DFT results

## amorphous SiBCN containing 8 atomic percent hydrogen (modeled as Si28B24N54C8H10), one Kr atom, at the bottleneck in one glass model, encircled by 3 Si, 4 B, 1 C and 6 N atoms, centred 1.44 Å from the closest atom of the undistorted host, tightest contact 2.46 Å from guest Kr to host H
rev-vdW-DF2 on r2SCAN+rVV10 geometries results
remark: not checked against measurements; the glass is a bond-switching model; bonds of the glass change
permeation barrier (highest point on the lowest-barrier path through the glass, relative to the free gas): 3.41 eV
overall diffusion barrier along the optimal minimum-energy path (MEP) through the glass, referenced to the lowest-energy site: 3.85 eV